According to OFR2, monoclinic YMoO<sub>4</sub> [C2/c, monoclinic] has a density of states within about 0.4 eV of the Fermi level of 0.246 states/eV per atom, a spin polarisation near the Fermi level of 89.69 % and a largest spin moment on one atom of 0.778 μB.

At the DFT (r2SCAN) level, tetragonal ordered RbCaAs<sub>0.5</sub>Sb<sub>0.5</sub> [P4mm, tetragonal] (remark: without LO-TO splitting) shows a highest zone-center phonon frequency of 211 cm⁻¹.